DFT results

rhombohedral MnFe2IrO6 [R32, rhombohedral] by r2SCAN+U => maximum magnetic moment on an individual atom 3.89 μ_B, magnetization 0.00 T, modulus of the electron spin polarization P(E_F) 0.00 %